Compound  System  Functional  Remark  Result
H_i defect in amorphous In-Sn oxide, cation ratio In:Sn = 1:1  mean across sites  DFT-HSE06  a learned potential made the glass; not checked against measurements; leaves out levels buried in the valence band, so may be too shallow; some of its traps are shallow in r2SCAN, and may ionise in a larger cell  occupied Kohn–Sham defect level relative to the CBM, q = -1, hydroxyl beside two trapped electrons -0.60 eV
an O vacancy in amorphous Al-Sn-Zn oxide (Al:Sn:Zn = 1:2:4)  mean over sites  DFT-r2SCAN  a learned potential made the glass; probably too shallow; leaves out levels buried in the valence band, so may be too shallow  filled KS defect level referenced to the conduction-band minimum, charge 0 -0.83 eV
an O vacancy holding one H in amorphous In-Si oxide (In:Si = 14:1)  mean over 5 sites with 4 In around the site  DFT-HSE06  a learned potential made the glass; not checked against measurements; leaves out levels buried in the valence band; some of its traps are shallow in r2SCAN, and may ionise in a larger cell  filled KS defect level referenced to the conduction-band minimum, charge -1 -0.45 eV
O vacancy filled by one H in amorphous In-Sn-Zn oxide, In:Sn:Zn atomic ratio 4:1:1  mean across sites  HSE06 (relaxed in HSE06)  a learned potential made the glass; not checked against measurements; leaves out levels buried in the valence band, so may be too shallow; some of its traps are shallow in r2SCAN, and may ionise in a larger cell  filled KS defect level referenced to the conduction-band minimum, charge -1 -0.71 eV